Computed values

amorphous InGaZnO4 of low density (5.53 g/cm³), O atom (neighbours In at 2.07 Å (which has 6 O), In at 2.10 Å (5 O), In at 2.12 Å (5 O); 2.43 Å from the defect) at an O vacancy (charge +2; the missing O was bonded to 2 In, 1 Ga and 1 Zn; nearest metals Zn at 2.2 Å, In at 2.5 Å, In at 2.6 Å, Ga at 3.0 Å and Ga at 3.3 Å) by LAK on r²SCAN geometries (remark: such values missed their lab check; a learned potential made the glass; includes a lasting rearrangement of the glass) → C_Q(¹⁷O) 3.10 MHz, asymmetry parameter η of the electric field gradient tensor 0.54